Calculated properties

NiPdF<sub>6</sub> in R-3 (under +1.5% shear between [0001] and [11-20]) was studied in r²SCANh, where its highest spin moment of any atom equals 1.781 μ_B.